DFT (r2SCAN) gives an In atom (neighbours O at 2.08, 2.09, 2.14, 2.25, 2.30 and 2.47 Å; nearest metal Zn at 3.19 Å; 5.2 Å from the defect) at an O vacancy (charge +1; the missing O was bonded to 2 In, 1 Ga and 1 Zn; nearest metals Ga at 1.7 Å, In at 2.4 Å, Zn at 2.6 Å, In at 2.8 Å and Zn at 3.2 Å) in amorphous InGaZnO4 (remark: not checked against measurements; a learned potential made the glass; this method's Ga and In couplings were 30 to 70% too small in two measured radicals; the isotropic part lacks core polarization; this form is never the stable one in HSE06) an isotropic ¹¹⁵In hyperfine coupling of 59.7 MHz, a principal ¹¹⁵In hyperfine value (smallest in size) of 58.3 MHz, a principal ¹¹⁵In hyperfine value (middle in size) of 58.4 MHz and a principal ¹¹⁵In hyperfine value (largest in size) of 62.3 MHz.